First-principles data

r²SCANh predicts that HfTe7Se8O32 (P1) has a calculated E_g^SOC of 4.08 eV, a theoretical density of 4.96 g/cc and an energy above the convex hull of competing phases of 17 meV atom⁻¹. r²SCANh predicts that CaMg17Zn18Se18S18 (P3m1) has a calculated E_g^SOC of 3.05 eV, a theoretical density of 3.65 g/cc and an energy above the convex hull of competing phases of 34 meV atom⁻¹. r²SCANh predicts that Zr4Mo7SeO32 (P1) has a calculated E_g^SOC of 4.01 eV, a theoretical density of 4.77 g/cc and an energy above the convex hull of competing phases of 26 meV atom⁻¹. HSE06 gives Ti7La8Sb8SiO48 (P312, no. 149) a calculated E_g^SOC of 4.76 eV, a theoretical density of 5.53 g/cc and an energy above the convex hull of competing phases of 7 meV atom⁻¹. r²SCANh gives Ca8Ta11AsO38 (P2) a calculated E_g^SOC of 4.27 eV, a theoretical density of 6.37 g/cc and an energy above the convex hull of competing phases of 129 meV atom⁻¹. HSE06 gives Ba5GeTa36O96 (C2, no. 5) a calculated E_g^SOC of 3.25 eV. r²SCANh gives In16ZnCa7O32 (P-43m, no. 215) a calculated E_g^SOC of 3.38 eV, a theoretical density of 5.73 g/cc and an energy above the convex hull of competing phases of 18 meV atom⁻¹. HSE06 gives TiTe7S8O32 (P1) a calculated E_g^SOC of 3.96 eV, a theoretical density of 3.76 g/cc and an energy above the convex hull of competing phases of 111 meV atom⁻¹. HSEsol gives Ag16ZnBe7Si8Te32 (I-4) a calculated E_g^SOC of 1.50 eV, a theoretical density of 5.85 g/cc and an energy above the convex hull of competing phases of -3 meV atom⁻¹. HSE06 gives AlGa7P8 (F-43m, no. 216) a calculated E_g^SOC of 2.23 eV. HSE06 gives Ca18ScGa17Se18S27 (P3m1) a calculated E_g^SOC of 1.92 eV. HSE06+D3 gives In11Y12AsS36 (Pm, no. 6) a calculated E_g^SOC of 2.30 eV, a theoretical density of 3.75 g/cc and an energy above the convex hull of competing phases of 139 meV atom⁻¹. HSE06 predicts that barium phosphide (I-42d, no. 122) has a calculated E_g^SOC of 0.75 eV, a theoretical density of 4.42 g/cc and an energy above the convex hull of competing phases of -29 meV atom⁻¹. r²SCANh predicts that Ag40LaSb7S32 (Cm, no. 8) has a calculated E_g^SOC of 1.48 eV, a theoretical density of 6.14 g/cc and an energy above the convex hull of competing phases of 21 meV atom⁻¹. HSEsol predicts that Al15BiAg16Te8Se24 (P1, no. 1) has a calculated E_g^SOC of 1.79 eV, a theoretical density of 5.32 g/cc and an energy above the convex hull of competing phases of 34 meV atom⁻¹. HSE06 predicts that MgCd7O8 (Fm-3m) has a calculated E_g^SOC of 1.08 eV, a theoretical density of 7.72 g/cc and an energy above the convex hull of competing phases of 37 meV atom⁻¹. r²SCANh predicts that Be16Si16As31N (C2, no. 5) has a calculated E_g^SOC of 1.62 eV, a theoretical density of 4.13 g/cc and an energy above the convex hull of competing phases of 39 meV atom⁻¹. HSE06 predicts that Ti4Bi2NaKO12 (Amm2, no. 38) has a calculated E_g^SOC of 4.33 eV. HSEsol gives GaBi7Ag8K8Cl40 (P-1, no. 2) a calculated E_g^SOC of 2.78 eV, a theoretical density of 3.54 g/cc and an energy above the convex hull of competing phases of 26 meV atom⁻¹. r²SCANh predicts that Nb7TaZn16N24 (Pm, no. 6) has a calculated E_g^SOC of 3.07 eV, a theoretical density of 6.12 g/cc and an energy above the convex hull of competing phases of 0 meV atom⁻¹. r²SCANh predicts that Sn15MnO32 (Fmmm, no. 69) has a calculated E_g^SOC of 2.99 eV, a theoretical density of 6.90 g/cc and an energy above the convex hull of competing phases of 12 meV atom⁻¹. r²SCANh gives Ga24TiGe5O48 (P2/m) a calculated E_g^SOC of 4.05 eV, a theoretical density of 5.62 g/cc and an energy above the convex hull of competing phases of 4 meV atom⁻¹. HSE06 gives V24Al7YO72 (P-1, no. 2) a calculated E_g^SOC of 3.93 eV. HSE06 gives TiHf7O16 (P1, no. 1) a calculated E_g^SOC of 4.89 eV, a theoretical density of 9.73 g/cc and an energy above the convex hull of competing phases of 46 meV atom⁻¹. r²SCANh predicts that Ir6Sc17LaO36 (P1, no. 1) has a calculated E_g^SOC of 3.27 eV, a theoretical density of 6.14 g/cc and an energy above the convex hull of competing phases of 67 meV atom⁻¹. HSE06 predicts that Hf6Sr24O35S (P1, no. 1) has a calculated E_g^SOC of 4.80 eV. r²SCANh gives Ga8Ag7NaO16 (C2/m, no. 12) a calculated E_g^SOC of 2.04 eV, a theoretical density of 6.94 g/cc and an energy above the convex hull of competing phases of 33 meV atom⁻¹. HSEsol predicts that PbBa7As16S32 (P1, no. 1) has a calculated E_g^SOC of 2.54 eV, a theoretical density of 3.85 g/cc and an energy above the convex hull of competing phases of 54 meV atom⁻¹. HSEsol gives Al32Si15CTe16 (P-4, no. 81) a calculated E_g^SOC of 1.25 eV, a theoretical density of 3.42 g/cc and an energy above the convex hull of competing phases of 55 meV atom⁻¹. HSE06 gives Sc23BiBa24O60 (Pm, no. 6) a calculated E_g^SOC of 3.60 eV. HSE06 gives Sn15SiH64 (P1, no. 1) a calculated E_g^SOC of 6.12 eV. r²SCANh gives Al15InC8S8 (C2, no. 5) a calculated E_g^SOC of 2.59 eV, a theoretical density of 2.93 g/cc and an energy above the convex hull of competing phases of 37 meV atom⁻¹.